DFT results

At the DFT-LDA level, a neutral S interstitial in GaAlSeS in P3m1 (36-atom cell, from the pure elements) (remark: doubtful: it includes the strain energy of another functional's geometry) shows an energy of formation of 1.03 eV.

At the r2SCAN+rVV10 level, a nanosheet of PtSn2S6 in C2/m (2-layer slab) shows an electron affinity χ of 4.91 eV.

At the sX-LDA level, an Au substitutional on Ag (AuAg) (site 1 of 2) in CuAg2AsS4 in I-4 (1 of 8 replaced) (remark: doubtful) shows a calculated width of the largest electronic gap close to EF of 1.221 eV.

At the PET-MAD-S 1.6 (machine-learned potential) level, the Ru4YP2(001) surface in P42/mnm (film thickness 7.5 Å) shows a γ_surf of 2.35 J/m2.

At the HSE level, the ordered MgGe0.5Si0.5O3(010) surface in P21/c (film thickness 7.6 Å) shows a ⟨dNN⟩ of 1.798 angstrom, a slab thickness between the outermost nuclei of 7.049 angstrom and a smallest interatomic separation of 1.653 angstrom.

According to HISS, the (11-20) surface of YNi4ZnSn2 in R-3m (8.4 Å film) has a calculated band gap of 0.00 eV.

According to mBEEF, Bi substituting for Te in Pb2SnSe2Te in P-3m1 (1 in 4) has a calculated E_LUMO − E_HOMO of 0.000 eV.

According to r²SCAN, a Ga substitutional on Cd (GaCd) (site 4 of 4) in ordered Cd0.8Zn0.2S in Cm (1 of 12 replaced) has a calculated width of the largest electronic gap close to EF of 1.425 eV and a calculated E_LUMO − E_HOMO of 0.000 eV.

According to OFR2, a Ga substitutional on Al (GaAl) in AlTi3 in Pm-3n (1 of 8 replaced) has an electronic density of states near the Fermi level (within about 0.4 eV) of 1.413 states/eV per atom.

According to optB88-vdW, the (11-20) surface of Lu2Te3 in R-3 (11.0 Å film) has a calculated band gap of 1.09 eV.

At the MACE-MPA-0 (machine-learned potential) level, Ni4La2P3 in I-4m2 shows a ΔHf of -0.95 eV per atom.

According to AM05, As substituting for Se (next to 1 Cu and 2 Ga) in CuInGa4Se8 in P-42m (1 in 16) (remark: doubtful) has a total spin magnetic moment of the cell of 0.309 μB and a largest on-site spin moment of 0.087 μB.

According to GGA-PBEsol, CuNiPdLa2 in P21/m has a Debye temperature ΘD from the average sound velocity of 177.4 K.

At the r²SCAN level, Ag3SiTe4 in I-42m shows an a-axis lattice constant of 6.249 angstrom and a lattice constant c of 12.51 angstrom.

According to SevenNet-0 (machine-learned potential), Rh2CaSi2 in I4/mmm has a mean atomic volume of 16.9 Å³ per atom.

At the GGA-PBEsol level, the ordered Mg0.5Zn0.5S0.5Se0.5(11-20) surface in R3m (film thickness 8.0 Å) shows a γ_surf of 0.52 J/m2.

At the DFT-LDA level, a neutral F interstitial (F_{i}) in NiPtF2 in R-3m (calculated in a cell of 36 atoms) shows an electronic density of states near the Fermi level (within about 0.4 eV) of 0.835 states/eV per atom, a degree of spin polarisation around EF of -16.41 %, a total spin magnetic moment of the cell of 18.07 μB and a largest on-site spin moment of 1.578 μB.

At the r²SCAN level, a neutral Te vacancy (VTe) in Bi2AuTe in R-3m (pure-element reservoirs, 28-atom supercell) (remark: doubtful) shows an energy of formation of 0.75 eV.

At the HSE level, a neutral Sn vacancy (VSn) (next to 2 Se and 1 Te) in ordered Sn0.375Ge0.625Se0.625Te0.375 in Pm (pure-element reservoirs, 32-atom supercell) (remark: doubtful: it includes the strain energy of another functional's geometry) shows an energy of formation of 1.79 eV.

At the r²SCAN level, Mo5Nb3CN7 in Pm shows an electronic density of states near the Fermi level (within about 0.4 eV) of 0.288 states/eV per atom.

At the HSE03 level, the IrGe(110) surface in Pnma (film thickness 6.0 Å) shows an electronic density of states near the Fermi level (within about 0.2 eV) of 0.378 states/eV per atom.

At the PET-MAD-S 1.6 (machine-learned potential) level, the ordered Sr0.5Ca0.5AuZn(11-20) surface in P-3m1 (film thickness 11.3 Å) shows a γ_surf of 0.81 J/m2.

According to HISS, W8TaZr3 in P3m1 has a mean atomic volume of 18.1 Å³ per atom.

At the PET-OMat-S (machine-learned potential) level, a Zr substitutional on Ca (ZrCa) (next to 12 Au and 2 Ca) in BiAu3Ca2 in P6/mmm (1 of 12 replaced) shows a ΔE_sub of 0.62 eV.

At the SOGGA level, the InLa8Mg2(001) surface in C2/m (film thickness 7.6 Å) (remark: doubtful: it includes the strain energy of another functional's geometry) shows a γ_surf of 0.97 J/m2.

According to r²SCAN, Ir10Pd2Sc3La6Sb9 in C222 (closely spaced dopants) has an electronic density of states near the Fermi level (within about 0.4 eV) of 0.618 states/eV per atom and an E_int of the pair (< 0 for attraction) of -0.062 eV.

At the MS2 level, RbCsTe3 in Cmc21 (remark: doubtful) shows a directional harmonic mean hole mass ⟨1/mh*⟩⁻¹ of 1.079 m₀.

According to r2SCAN+D3(BJ), SnGa2MgAs4 in I-42m (remark: doubtful: it includes the strain energy of another functional's geometry) has a ΔHf of -0.40 eV per atom.

According to r²SCAN, the TiZrN(010) surface in C2/m (film thickness 7.9 Å) has an electron work function of 3.11 eV.

At the GGA-PBEsol level, the Pd3NbZr4(110) surface in P4/mmm (film thickness 9.6 Å) shows an electronic density of states near the Fermi level (within about 0.2 eV) of 1.279 states/eV per atom.

At the PET-OMat-S (machine-learned potential) level, the BiPdMg2(110) surface in P4/mmm (film thickness 4.6 Å) shows a γ_surf of 0.63 J/m2.

According to GGA-PBEsol, a neutral Cu interstitial in In3GaP4 in I-42m (32-atom cell, from the pure elements) has an energy of formation of 1.62 eV.